Calculations on the (100) surface plane of Y₂Sc₂Ge₂N (space group #139) (8.5 Å slab) with PET-OMAD-S (machine-learned potential) yield a γ_surf of 1.4 J m-2.